First-principles data

Zr4InSnN2 (space group P-6m2, hexagonal) was studied in r²SCAN, where its formation energy per atom equals -1.2 eV atom⁻¹.